{"formula": "SiMe3Cl adsorbed on α-cristobalite SiO2(101) with 4.9 single silanols per nm²", "case": "coverage 0.61 per nm², intact", "xc": "RPBE-D3//r2SCAN+rVV10", "remark": "the same calculation in r2SCAN+rVV10 missed its lab check", "energy of adsorption, negative when adsorption is favorable [eV]": -0.49}
{"formula": "SiPh(OMe)3 adsorbed on Si(100)-(2×1), with one OH and one H on each dimer, and every OH on the same side of the row", "case": "intact molecule, surface coverage 0.42 nm^-2", "xc": "r2SCAN+rVV10", "remark": "not checked against measurements", "energy of adsorption, negative when adsorption is favorable [eV]": -0.91}